First-principles data

Zr2ZnAl (Pmmm) | PBEsol | νH 0.322 | longitudinal wave velocity of the polycrystalline aggregate 5.211 km s⁻¹ | polycrystalline transverse sound velocity 2.672 km s⁻¹ | θD from elastic constants 338.4 K
tetragonal HfCoGe (P4/nmm, no. 129) | PBEsol | density of states within about 0.2 eV of the Fermi energy 0.792 states/eV per atom | Voigt–Reuss–Hill shear modulus 93.23 GPa | E_Hill 237.3 GPa | C11 255.8 GPa | C12 139.1 GPa | C13 111.1 GPa
monoclinic Na2SnCl4F2 (C2/m, no. 12) | SG4 (remark: doubtful) | hole effective mass (harmonic mean over directions) 2.173 m_0
tetragonal Co2RhAl3 (P4/mmm, no. 123) | PBEsol | E_f -0.76 eV per atom
rhombohedral CrB2 (chromium diboride) (R-3m, no. 166) | r2SCAN | softest optical mode frequency at q = 0 (negative if unstable) 277.0 cm-1
trigonal Ge2Sn4Se5Te (P3m1, no. 156) | r2SCAN | E_f -0.30 eV per atom
Zr3TaCN3 (Amm2) | HSE06 (remark: doubtful: the k-mesh, or the interpolation on it, may be too coarse) | density of states within about 0.2 eV of the Fermi energy 0.236 states/eV per atom
cubic GeF4 (tetrafluorogermane) (I-43m, no. 217) | LDA (remark: without LO-TO splitting) | top zone-centre optical mode 727 cm-1
Ga2Al3As5 (R3m) | HSE06 | theoretical band gap Eg 1.98 eV
tetragonal Ca4BiTe2Br (I4/mmm, no. 139), P = 0.5 GPa | PBEsol0 | theoretical smallest valence-to-conduction band gap at the same k-point 2.266 eV
Ba2CdH6 (P-3m1) | r2SCAN (remark: without LO-TO splitting) | top zone-centre optical mode 1204 cm-1
rhombohedral CdB2GeO6 (R-3, no. 148) | GAM (remark: doubtful: it includes the strain energy of another functional's geometry) | E_f -1.70 eV per atom